| Formula | System | Method | Remark | Result |
|---|---|---|---|---|
| H-terminated GaN(0001) | neutral Zn atom on Ga's site, H on three top atoms in four, 1.05 nm² cell | r2SCAN+rVV10 | the polar slab has an unscreened field | mean length of the Zn atom's bonds to the host (in the top atomic layer (a covered site)) 1.97 Å; mean length of the Zn atom's bonds to the host (in the top atomic layer (a threefold site)) 1.94 Å; mean Zn–host bond distance with Zn in the 3rd atomic layer 2.02 Å; mean length of the Zn atom's bonds to the host (in the fifth atomic layer) 2.02 Å |
| clean (2×2)-reconstructed GaAs(111)B surface | neutral Zn atom on Ga's site, 1.66 nm² cell | r2SCAN+rVV10 | - | average Zn–host bond length for Zn in the second atomic layer 2.45 Å; mean length of the Zn atom's bonds to the host (in the fourth atomic layer) 2.44 Å; mean Zn-host bond distance (Zn in the 6th atomic layer) 2.43 Å |